At the transition-state theory on optB88-vdW//r²SCAN+rVV10 (no better than guessing on published processes) level, the initial uptake of (benzene)(1,3-cyclohexadiene)ruthenium with no inhibitor on clean Ru(0001) surface versus an a-HfO2 surface with 6.7 OH groups per nm² (precursor at 10 Pa) (remark: r2SCAN+rVV10 missed its lab check on sticking probabilities; first steps on ideal surfaces, not a film's selectivity; one patch of a glass that a learned potential made; the limits are for a further step that takes 1 s or no time; this approach missed its lab check on selectivity; uptake on HfO2 may be too low; uptake on Ru(0001) may be too high) shows a lower bound on the uptake rate on Ru(0001) relative to that on HfO2 at 150 °C, as log10 of 0.0, a lower bound on the uptake rate on Ru(0001) relative to that on HfO2 at 250 °C, as log10 of 5.5, a lower bound on the uptake rate on Ru(0001) relative to that on HfO2 at 350 °C, as log10 of 5.6, an upper bound on log10 of the uptake-rate ratio, Ru(0001) to HfO2, at 150 °C of 10.5, an upper bound on log10 of the uptake-rate ratio, Ru(0001) to HfO2, at 250 °C of 12.2 and an upper bound on log10 of the uptake-rate ratio, Ru(0001) to HfO2, at 350 °C of 13.3.